DFT results

compound & case & method & remark & energy of the heaped or upright form less the flat-lying form [eV] \\
\hline
a 6-atom Al cluster on Ir(111) & unreacted with the surface & r²SCAN+rVV10 & this method missed its lab check & 2.03 \\